Calculated properties

hexagonal Nd$_3$Dy (space group P6$_3$/mmc) by r2SCAN+rVV10 => volume 34.6 Å³ per atom
rhombohedral Zr$_2$FeNiSb$_2$ (space group R3m) by r2SCAN => net moment 0.00 μB per atom
rhombohedral Bi$_2$GeTe$_4$ (space group R$\bar{3}$m) by r2SCAN+rVV10 => density 7.31 g/cm³, energy above competing phases 22 meV/atom, cohesive energy 2.93 eV/atom [measured: density 7.54 g/cm³ (hexagonal)]
CsLaCdSe3 (space group Cmcm) by r2SCAN+rVV10 => net moment 0.00 μB per atom
monoclinic K$_3$MoCl$_6$ (tripotassium hexachloromolybdate) (space group P2$_1$/c) by r2SCAN+U+rVV10 => volume 27.0 Å³ per atom
Y3Co3Cu (space group Cmcm), (100) surface, slab: large by r2SCAN => adsorption energy of H2O by r2SCAN -1.19 eV, adsorption energy of NH3 by r2SCAN -1.01 eV, adsorption energy of H2O less that of NH3 by r2SCAN -0.179 eV
tetragonal ZnBeTe$_2$ (space group I$\bar{4}$2d), (110) face, slab: large by the study of adsorption in HSE06 (starting from r2SCAN+rVV10's structures) => adsorption energy of H2O by HSE06 -1.01 eV
monoclinic Au$_2$TlBi$_2$ (space group C2/m) by r2SCAN => density 12.19 g/cm³, energy above competing phases 4 meV/atom, cohesive energy 2.73 eV/atom, states at Fermi level 0.25 per eV per atom
trigonal VMoC (space group P3m1), temperature: 1600 by PET-MAD => difference between the largest and the smallest expansion along the cell's axes, from 300 K to 1600 K, in dynamics under a universal potential 3.6 10⁻⁶/K
Pa15MoN16 (space group Im-3m) by r2SCAN => density 13.30 g/cm³, energy above competing phases 79 meV/atom, cohesive energy 7.19 eV/atom, states at Fermi level 0.44 per eV per atom
triclinic Ti$_4$VO$_8$ (space group P1) by r2SCAN+U => energy of formation -2.95 eV per atom
B3 magnesium sulphide, (110) face by r2SCAN+rVV10 => ionization potential 6.61 eV